Calculated properties

crystal & theory & remark & energy change on exchange with a surface atom [eV] \\
\hline
a single W adatom on Cu(100) with W in a quarter of its top layer & GGA-PBEsol & a lower site may have been missed; the adatom is metastable, as it's lower once it enters or rearranges the surface; the adatom is partly embedded, or the surface buckles under it; the added element's arrangement is assumed & -1.135 \\
osmium adatom on iridium (100) & r²SCAN+rVV10 & - & -0.206 \\